First-principles data

[PBEsol] hexagonal wurtzite AlN having Be on 6.25% of its cation sites and compensating vacancies on 2.08% of its N sites, cell and ions relaxed to zero stress, one Al45Be3N47 SQS cell, single ferroelectric domain (remark: not checked against measurements): C11 = 353 GPa, C12 = 130 GPa, C13 = 104 GPa, C33 = 327 GPa, C44 = 105 GPa
[LDA] Mg/V co-substituted wurtzite AlN with cation-site fractions of 4.17% Mg and 2.08% V, cell and ions relaxed to zero stress, one Al45Mg2VN48 SQS cell, single ferroelectric domain (remark: not checked against measurements): C11 = 380 GPa, C12 = 143 GPa, C13 = 114 GPa, C33 = 344 GPa, C44 = 111 GPa
[r2SCAN+rVV10] Ca/Ta co-substituted wurtzite GaN with cation-site fractions of 4.17% Ca and 2.08% Ta, cell and ions relaxed to zero stress, one Ga45Ca2TaN48 SQS cell, single ferroelectric domain (remark: not checked against measurements): C11 = 335 GPa, C12 = 134 GPa, C13 = 104 GPa, C33 = 356 GPa, C44 = 88 GPa
[LDA] Ca-doped polar orthorhombic Hf0.5Zr0.5O2 (Pca2₁) with Ca on 3.12% of cation sites and charge-compensating vacancies on 1.56% of O sites, (111) film with εxx = εyy = -1% in the film plane, one quasirandom Zr16Hf15CaO63 supercell, monodomain, index 1 for the long axis, index 3 for the polarization direction relative to fluorite (remark: not checked against measurements): C11 = 417 GPa, C22 = 399 GPa, C33 = 385 GPa, C23 = 139 GPa, C13 = 145 GPa, C12 = 178 GPa
[r2SCAN] noncentrosymmetric orthorhombic Pca2₁ polymorph of HfO2, (001) film with εxx = εyy = +3% in the film plane, monodomain, index 1 for the long axis, index 3 for the polarization direction relative to fluorite (remark: not checked against measurements): C11 = 74 GPa, C22 = 352 GPa, C33 = 341 GPa, C23 = 91 GPa, C13 = 6 GPa, C12 = -3 GPa
[r2SCAN] Na/In co-substituted wurtzite ZnO with cation-site fractions of 4.17% Na and 4.17% In, cell and ions relaxed to zero stress, one Zn44Na2In2O48 SQS cell, single ferroelectric domain (remark: not checked against measurements): C11 = 198 GPa, C12 = 122 GPa, C13 = 108 GPa, C33 = 198 GPa, C44 = 36 GPa
[LDA] Zn-doped polar orthorhombic HfO2 (Pca2₁) with Zn on 9.38% of cation sites and charge-compensating vacancies on 4.69% of O sites, stress-free, one Hf29Zn3O61 SQS, monodomain, 1 = long axis, 3 = polarization direction with fluorite as the nonpolar reference (remark: not checked against measurements): C11 = 360 GPa, C22 = 374 GPa, C33 = 370 GPa, C23 = 133 GPa, C13 = 124 GPa, C12 = 153 GPa
[r2SCAN] Hf0.5Zr0.5O2:Ti (Pca2₁, Ti on 6.25% of cation sites), (001) film with εxx = εyy = +1% in the film plane, one quasirandom Hf15Zr15Ti2O64 supercell, monodomain, index 1 for the long axis, index 3 for the polarization direction relative to fluorite (remark: not checked against measurements): C11 = 241 GPa, C22 = 373 GPa, C33 = 368 GPa, C23 = 112 GPa, C13 = 60 GPa, C12 = 77 GPa